First-principles data

Na2Ga2O3 (C2/m, No. 12) by HSE06 -> calculated band gap 3.70 eV
Zn2P2Se6 (R-3, No. 148) by HSE06 -> calculated band gap 2.22 eV